Compound & Space group & System & Functional & Result \\
\hline
ZrTm$_{2}$O$_{5}$ & C2/m & - & r2SCAN0, of the electrons alone, at long wavelengths & linear birefringence 0.054; refractive index 1.810 \\
AlSiP & P3m1 & temperature: 300, grain: 20 & Boltzmann equation in r2SCAN+rVV10 & BTE-calculated mean phonon thermal conductivity κ$_{ph}$ at 300 K using the r²SCAN functional 89.55 W/m-K; lattice thermal conductivity along the least conductive direction at 300 K (BTE, r2SCAN) 81.40 W/m-K; κ$_{L}$ anisotropy (max/min) at 300 K from the r²SCAN phonon BTE 1.15; average relative linewidth ⟨Γ/ω⟩ at 300 K from the r2SCAN phonon Boltzmann equation 0.32 %; fraction of the phonon thermal conductivity carried by interband tunneling at 300 K (r2SCAN BTE) 0.32 %; r²SCAN+rVV10 κ$_{l}$,avg at T = 300 K and grain size d = 20 nm 12.65 W/m-K \\